{"formula": "rocksalt nickel(II) oxide", "case": "ε_biax = +1.6% in the (001) plane", "xc": "r²SCAN", "remark": "not the ground state", "frequency of the lowest Γ-point optical mode (negative values denote imaginary frequencies) [cm⁻¹]": 210.7}
{"formula": "Ru₄Ni", "sg": "I4/m, no. 87", "xc": "r²SCAN", "D(E) averaged from about 0.2 eV below to about 0.2 eV above EF [states/eV per atom]": 0.935}